[HSE06 + one-dimensional multiphonon theory] beta-Si3N4 (P63/m), C on Si's site next to C on Si's site, net spin 0 μB at charge 0 and 1 μB at charge -1, in a metastable form at charge 0 (remark: one charge is never the lowest (negative U); the pair isn't bound at some charges; other routes probably dominate; such values missed their lab check badly, and real capture can be far faster): direct multiphonon electron capture cross-section at 300 K, charge state 0 = 8.5e-22 cm², direct multiphonon electron capture cross-section at 150 K, charge state 0 = 8.9e-22 cm², direct multiphonon electron capture cross-section at 450 K, charge state 0 = 1.4e-21 cm², direct multiphonon electron capture coefficient at 300 K for the defect in charge state 0 = 1.2e-14 cm³/s, apparent activation energy for thermally activated electron capture, from σ_n(T) near 300 K, capture at charge 0 = 0.02 eV, direct NMP hole capture cross section, 300 K, charge state -1 = 1.9e-20 cm²
[r2SCAN with semicore states] amorphous oxide with a metal composition of In:Ga:Zn = 3:1:1, In atom (bonded to 7 O at 2.13 to 2.62 Å), quenched sample no. 7, free of defects (remark: such values missed their lab check, which had only other elements; a learned potential made the glass): ¹¹⁵In quadrupole coupling C_Q (eQV_zz/h) = -183 MHz
[r²SCAN] amorphous In-Zn oxide (In:Zn = 1:2), Zn atom (bonded to 4 O; 3.38 Å from the defect) at an O vacancy holding one H (charge -1; as H on metal; the missing O was bonded to 5 Zn; nearest metals Zn at 1.8 Å, Zn at 1.9 Å, Zn at 2.1 Å, Zn at 2.2 Å and Zn at 2.3 Å) (remark: such values missed their lab check; a learned potential made the glass; it may ionize in a larger cell; metals trap two of the electrons, and in HSE06 such forms are almost never as stable as charge +1; the sign means little, as η is near 1): C_Q(⁶⁷Zn) = -12.7 MHz, asymmetry parameter of the nuclear quadrupole interaction = 0.92
[r2SCAN with semicore states] amorphous Ga-Zn oxide (Ga:Zn = 1:2), O atom (bonded to 2 Ga and 1 Zn at 1.85 to 2.02 Å), defect-free, quenched sample 5 (remark: such values missed their lab check; a learned potential made the glass): ¹⁷O quadrupolar coupling constant C_Q = -4.15 MHz
[RPBE//rev-vdW-DF2] Ni(CH3CH(CH3)NC(CH3)NC(CH3)CH3)(iPr-amd) adsorbed on Al-terminated Ni2Al3(10-11), iPr-amd: N,N'-diisopropylacetamidinate (remark: the same calculation in rev-vdW-DF2 missed its lab check; some starts fell apart, so it may be short-lived): E_form using solid Ni and CH4, NH3 and H2 gases as references = 16.72 eV
[rev-vdW-DF2] Rh(cod)Cp adsorbed on Rh(100), cod: 1,5-cyclooctadiene: ΔE_ZPE,ads = -0.08 eV, sum of net atomic Bader charges over the adsorbate = 0.09 e, work function shift on adsorption at 1 adsorbate per 1.82 nm² = -1.31 eV, ω_max of the adsorbate (harmonic) = 3109 cm^-1
[transition-state theory with Eckart tunneling on PW6B95-D3(BJ)//ωB97X-D3(BJ)] oxidative addition RhH(CO)3(g) + N2H4(g) → RhH(NH2)2(CO)3(g) (remark: the same calculation in ωB97M-V missed its lab check on rates; spin-contaminated; may be far slower at low pressure): log10 rate constant (cm3 molecule-1 s-1, 100 °C, high-P limit) = -43.1, log10 rate constant (cm3 molecule-1 s-1, 200 °C, high-P limit) = -36.7, log10 rate constant (cm3 molecule-1 s-1, 300 °C, high-P limit) = -32.5, log10 rate constant (cm3 molecule-1 s-1, 400 °C, high-P limit) = -29.5
[rev-vdW-DF2] Ge in place of one Ti atom 5.1 Å below the Si/Ti-terminated Ti5Si3(0001) surface, Ge relaxes off the site: Ge z-coordinate relative to the top atoms of the clean slab (positive towards vacuum) = -4.25 Å, Ge displacement from the ideal lattice site = 1.47 Å, minimum Ge–Ti interatomic distance = 2.53 Å, minimum Ge–Si interatomic distance = 2.66 Å, net Bader charge of Ge = -0.88 e, maximum host-atom displacement = 0.38 Å
[r²SCAN] amorphous In-Zn-O with In:Zn = 1:1, Zn atom (bonded to 4 O; 3.94 Å from the defect) at interstitial H (charge +1; as a hydroxyl; nearest metals In at 2.6 Å, In at 2.6 Å, In at 2.8 Å, Zn at 2.9 Å and Zn at 3.1 Å) (remark: such values missed their lab check; a learned potential made the glass): C_Q(⁶⁷Zn) = 31.6 MHz, asymmetry parameter of the nuclear quadrupole interaction = 0.48
[rev-vdW-DF2] H2O adsorbed on Ru(0001) precovered with 2.0 CH2CHCHCH2 per nm², 1.02 nm² cell: minimum adsorbate–surface O–Ru distance = 2.36 Å, length of the O–H bond in the adsorbed state = 0.98 Å
[r²SCAN] rutile tin(IV) oxide, H(i)–Zn(Sn), q = -1, point group C1: H–O bond length at the defect = 0.983 Å, H···A distance (A = nearest acceptor faced by the defect H, here O) = 1.938 Å, net integrated spin magnetization = 0 μB
[r2SCAN with semicore states] amorphous In-Zn-O with In:Zn = 2:1, O atom (bonded to 3 In and 1 Zn at 2.03 to 2.38 Å), quenched sample no. 3, free of defects (remark: such values missed their lab check; a learned potential made the glass): ¹⁷O quadrupolar coupling constant C_Q = 2.28 MHz